Computed values

formula; space group; system; theory; remark; result
a free-standing (101) film of 8 cation layers cut from polar orthorhombic (Pca21) Hf0.5Zr0.5O2; -; polar axis c, Hf and Zr in alternate planes, with 2 × (F⁻ added on the positive face and O replaced by F on the negative face) per 37 Å² cell; HSE06 on r²SCAN+rVV10 geometries; "not checked against measurements; it may have no barrier to the lower form; only metastable; the k-mesh can miss a band edge"; "electron affinity from the bulk CBM at the positive polar surface 1.15 eV; electron affinity E_vac − E_C (bulk E_C, surface with negative bound polarization charge) 2.36 eV"
bare amorphous InGaZnO4; -; reaction H2S → SH* + H* (dissociative adsorption), 1.16 nm² cell; r²SCAN+rVV10; "one patch of a glass that a learned potential made; charges from the smooth valence density"; total Bader charge of the atoms that came from the gas (with the products adsorbed) 0.22 e
Ir(111), with a quarter layer of O in fcc hollows (2×2); -; Al atom (bonded to O and 2 C, and to O of the surface) of intact adsorbed AlMe2(OiPr), coverage 0.98 per nm²; RPBE ΔSCF on r²SCAN+rVV10 geometries; "not checked against measurements; at best metastable, as a reacted form is lower"; core-level Al 2p3/2 binding-energy shift (relative to Al bonded to O and 2 C in gaseous AlMe2(OiPr), after adding the adsorbate-free surface's work function) -1.41 eV
Al; Fm-3m, #225; substitutional manganese impurity; r2SCAN meta-GGA; the same calculation in PBEsol missed its lab check; "Ω_rel -4.1 Å3; biaxial strain coefficient of the formation energy, (111) plane, tensile strain positive 28 meV/%; strain coefficient of the formation energy for uniaxial stress along [100], tension positive 8 meV/%"
Ru_4 cluster on the clean TiN(100) surface; -; lowest-lying isomer found, unreacted with the support; DFT (PBEsol); the same calculation in r2SCAN+rVV10 missed its lab check; "energy gain per atom on clustering of isolated adatoms (positive if clustering is favourable) 1.09 eV; detachment energy of one atom to an isolated adatom 1.79 eV; excess energy per atom relative to the bulk metal 2.12 eV; per-atom atomisation energy of the adsorbed cluster into gas-phase atoms, leaving the clean slab 5.64 eV; fragmentation energy, N → 2 + 2 atoms, both fragments adsorbed 2.10 eV"
gaseous In(EtCp)Me; -; name: (ethylcyclopentadienyl)(methyl)indium; B2GP-PLYP-D3(BJ)//ωB97X-D3(BJ); not checked against measurements; "vertical IP 6.26 eV; adiabatic ionization energy (AIE) 5.69 eV; vertical EA 1.09 eV; AEA (anion rearranges) 1.80 eV; vertical detachment energy of the rearranged anion 2.43 eV"
reaction Co(CO)3(NO)(g) + 2 SiH3N(CH3)2(g) → CoSi2(s) + CH3NCH2(g) + HCN(g) + 4 CO(g) + 6 H2(g) + 1/2 N2(g); -; -; ωB97M-V with measured sublimation enthalpies and rev-vdW-DF2's formation energy of the solid; this method missed its lab check; ΔH_rxn(298 K) 0.27 eV
Al/Ni-terminated NiAl(110): Al(Me-amd)(CH3)* -> Al(CH3)* + Me-amd*; -; Me-amd: N,N'-dimethylacetamidinate; rev-vdW-DF2; "this method missed its lab check; DFT didn't follow the whole path"; E_a from the adsorbed reactant 0.55 eV
c-Si; -; substitutional yttrium impurity, net magnetization 0 μB (q = +1), 1 μB (q = 0); r2SCAN meta-GGA; such values missed their lab check; "Franck–Condon relaxation energy in charge state +1 after a vertical transition from charge state 0 0.21 eV; Huang–Rhys factor for lattice relaxation after the charge-state change 0 → +1, evaluated in charge state +1 22; accepting-mode phonon energy ħΩ for charge state +1, along the +1/0 configuration coordinate 10 meV; Franck–Condon relaxation energy in charge state 0 after a vertical transition from charge state +1 0.11 eV; Huang–Rhys factor for lattice relaxation after the charge-state change +1 → 0, evaluated in charge state 0 11; accepting-mode phonon energy ħΩ for charge state 0, along the +1/0 configuration coordinate 9 meV"
Ga-doped wurtzite Al0.67Sc0.33N with Ga on 33.3% of cation sites; -; no applied stress, one SQS realization with cell contents Sc16Al16Ga16N48, uniformly poled (one domain); DFT (PBEsol); not checked against measurements; "e33 2.12 C m⁻²; e31 -0.65 C m⁻²; e15 -0.27 C m⁻²; effective piezoelectric stress coefficient e31,f of a clamped film -1.93 C m⁻²"
a single F adatom on Ru(0001); -; -; transition-state theory on r²SCAN+rVV10; "this method missed its lab check on barriers; the program warned about an electronic state"; single-path hopping rate in the most favorable direction at 25 °C 8.9e+10 s⁻¹
the gas-phase dissociation WO2(OiPr)2⁺ → WO2(OiPr) + OiPr⁺ (rearranged); -; -; ωB97M-V//ωB97X-D3(BJ); not checked against measurements; energy change on dissociation at 0 K 0.54 eV
monoclinic HfO2; P21/c, #14; selenium on the oxygen site, at the O site with 4 Hf neighbors (average distance 2.20 Å), spin moment 0 μB in the +4 charge state and 1 μB in the +3 charge state, with the +3 charge state in a metastable structure; HSE06 hybrid DFT; "it has rearranged away from the named sites; one charge is never the lowest (negative U)"; "(3+/4+) defect level above the top of the valence band 2.62 eV; (3+/4+) defect level below the bottom of the conduction band 3.10 eV"
gaseous IrF3; -; name: iridium trifluoride; ωB97M-V//ωB97X-D3(BJ); -; spin degeneracy of the electronic ground state 3
reaction SiHOCH(CH2N(CH3)2)(CH3)* → dmap* + SiH* on Ni/Si-terminated NiSi(010) (axes b < a < c); -; dmap: 1-dimethylamino-2-propoxide; harmonic transition-state theory on rev-vdW-DF2; this method missed its lab check on barriers; "log10 of the rate constant of the forward reaction in s⁻¹ at 200 °C 12.1; log10 of the rate constant of the forward reaction in s⁻¹ at 300 °C 12.2; log10 of the rate constant of the forward reaction in s⁻¹ at 400 °C 12.2; log10 of the reverse reaction rate per site in s⁻¹ at unit coverages and 300 °C 8.0"
an isolated pair of neutral W and Bi atoms; -; lowest electronic state found, head-on collision, by centre-of-mass energy; scalar-relativistic LDA; not checked against measurements; "minimum internuclear distance at a collision energy of 300 eV 1.037 Å; minimum internuclear distance at a collision energy of 1000 eV 0.788 Å; minimum internuclear distance at a collision energy of 3000 eV 0.594 Å"